Calculated properties

1. Si(111) surface capped with one H per outermost atom and then modified by adding HCl at an areal density of 0.9 nm⁻², recoil ejection of SiCl from the surface, 9.623 eV center-of-mass recoil of SiCl along the outward normal, with its Si atom 2.24 Å below the highest atom and 3 Si-Si bonds to the substrate, cell area 1.15 nm², T = 0 K, one trajectory: r2SCAN molecular dynamics E_kin,⊥(SiCl) at t = 9.68 fs 8.70 eV, E_kin,⊥(SiCl) at t = 20.16 fs 6.52 eV, E_kin,⊥(SiCl) at t = 33.91 fs 3.99 eV, E_kin,⊥(SiCl) at t = 49.29 fs 2.62 eV, E_kin,⊥(SiCl) at t = 69.09 fs 1.66 eV, E_kin,⊥(SiCl) at t = 93.29 fs 0.99 eV